compound; symmetry; case; theory; remark; result
ZrTaS2Te2; P3m1; ε_[1-100] = -1.2%, uniaxial; r2SCAN+D3(BJ); -; "density of states within about 0.2 eV of the Fermi level 0.550 states/eV per atom; energy relative to the unstrained cell 0.903 meV/atom; uniaxial stress, positive in tension -0.974 GPa"
RuCuP; F-43m; constrained to the RuPtP lattice; SCAN; -; "density of states within about 0.2 eV of the Fermi level 0.528 states/eV per atom; mean Fermi velocity 5.990 10⁵ m/s"
Ca6Zn2N; Fm-3m; -; PET-OMat-S (machine-learned potential); -; formation energy -0.4 eV/atom
Hg3ZnSTe3; R3m; -; DFT (PBEsol); -; formation energy -0.2 eV/atom
PtAuAs2; P-3m1; -; WC; -; formation energy -0.1 eV/atom
Ti4NbC3N2; R-3m; -; r2SCAN meta-GGA; -; density of states within about 0.2 eV of the Fermi level 0.284 states/eV per atom
MgFe2Pd9; I4/mmm; ordered I4/mmm structure with 56% unlike-atom pairs; MACE-MPA-0 (machine-learned potential); -; formation energy -0.2 eV/atom
NaPb2Fe2N3; C2/c; -; PET-OMat-S (machine-learned potential); without LO-TO splitting; highest zone-center phonon frequency 858 cm-1
Y4CoRh5Sn4; Pm; -; HSE06 hybrid DFT; doubtful: it includes the strain energy of another functional's geometry; formation energy -0.9 eV/atom
Ta6CrMo5; Immm; +1.5% (010) biaxial strain; DFT (PBEsol); -; volume 16 Å³/atom
SnGeSe2; C2/m; +1% uniaxial strain along [0001]; r2SCAN meta-GGA; -; volume 25 Å³/atom
LiFe2B2; I4/mmm; -; r2SCAN meta-GGA; -; net magnetic moment 0.0 μB/atom
Au2CuSb4; R-3m; -; DFT (PBEsol); -; density of states within about 0.2 eV of the Fermi level 0.427 states/eV per atom
Sc4BiSe3; I4/mmm; -; AM05; -; density of states within about 0.2 eV of the Fermi level 0.533 states/eV per atom
TiNb2Mn3; P4/mmm; ε_[001] = +2.4%, uniaxial; DFT (PBEsol); -; net magnetic moment 0.0 μB/atom
CrV2MoO6; R3; -; r2SCAN meta-GGA; doubtful: it includes the strain energy of another functional's geometry; formation energy -2.3 eV/atom
CrRePt6; P4/mmm; -; LDA (VWN); -; "density of states within about 0.2 eV of the Fermi level 0.994 states/eV per atom; spin polarisation near the Fermi level 26.83 %; largest spin moment on one atom 3.028 μB"
Ag2HfS2Se; C2/m; -; r2SCAN meta-GGA; -; volume 23 Å³/atom
Y2AsBi; P4/mmm; -; HSE03; -; density of states within about 0.2 eV of the Fermi level 0.077 states/eV per atom
TlGaSeTe; P-6m2; -; r2SCAN0; -; theoretical smallest direct gap 0.938 eV
Y2Cu2Ge; Cmmm; -; BEEF-vdW; -; formation energy -0.5 eV/atom
PbSe2; Fm-3m; -; TM; -; formation energy 0.1 eV/atom
CTe2; Pnma; -; rVV10; -; hole mass (harmonic mean over directions) 0.539 m_e
GeSc2Te4; I-4m2; -; optB88-vdW; -; formation energy -0.9 eV/atom
V3S5Se; P3m1; -; HSE06+D3(BJ); doubtful: it includes the strain energy of another functional's geometry; formation energy -1.1 eV/atom
AgAl2S4; P-42m; -; r2SCAN meta-GGA; -; "lattice constant a 5.056 Å; lattice constant c 6.031 Å; density 3.125 g/cm³; mean distance to the nearest neighbour 2.298 Å; shortest distance from Ag to its first shell of neighbours 2.507 Å; longest distance from Ag to its first shell of neighbours 2.507 Å"
W2Ti; Cmcm; constrained to the W2Mo lattice; r2SCAN meta-GGA; -; density of states within about 0.2 eV of the Fermi level 0.852 states/eV per atom
BaKBiTe3; P2_1/m; constrained to the BaAgBiTe3 lattice; HSE06 hybrid DFT; -; theoretical smallest direct gap 0.943 eV
Y2TaMoCSi2; Cm; -; r2SCAN+rVV10; -; volume 18 Å³/atom
Hf3ZrNi4Ga2Sb2; C2; -; HSE06 hybrid DFT; -; theoretical band gap 0.6 eV
Ru3Ga; Fm-3m; -; DFT (PBEsol); -; "density of states within about 0.2 eV of the Fermi level 0.901 states/eV per atom; mean Fermi velocity 2.318 10⁵ m/s; spin polarisation near the Fermi level -13.23 %; shear modulus (Hill average) 58.69 GPa; Young's modulus (Hill average) 164.1 GPa; elastic constant C11 285.9 GPa"
Co2Pt; Cmcm; parallel spins; DFT (PBEsol); -; "largest spin moment on one atom 1.726 μB; density of states within about 0.4 eV of the Fermi level 0.898 states/eV per atom; spin polarisation near the Fermi level -53.49 %"